Task: estimate the r²SCAN+U shifted to the HSE06 gap result for NaIn2WF8 (C2/m).
Answer: zero-frequency electronic refractive index 2.65, high-frequency dielectric constant ε_∞ 7.02, refractive index at 589 nm 1.12, long-wavelength birefringence 1.940, birefringence at 589 nm 1.667 and photon energy at which the direct absorption coefficient reaches 1 μm⁻¹ 1.01 eV